r²SCAN predicts that Sn<sub>Au</sub> in monoclinic TiAu<sub>4</sub> (space group #12) (1 in every 24 substituted) has a substitutional energy of 1.30 eV.